Computed values

r2SCAN predicts that a (001)-oriented scheelite-type CaMoO4 surface in I41/a has a ΔE_H* (anion site) of 0.63 eV.

r2SCAN predicts that Tb3Ni6Al2 in Im-3m has a bulk modulus B_0 of 108 GPa.

r2SCAN gives the (100) surface of Ho2Nb3Si4 in P21/c (remark: on (100), next to Ho, Nb and Si) an activation barrier E_a for dissociative adsorption of N2(g) calculated with the r2SCAN functional of 0.10 eV and an adsorption energy ΔE_ads of N2 dissociated into neighboring fragments, calculated with r2SCAN of -2.46 eV.

r2SCAN predicts that the (20-25) surface of Sr2Mg2Ga15 in R-3m (remark: perhaps lowered by a distortion) has an E_surf of 0.55 J/m2.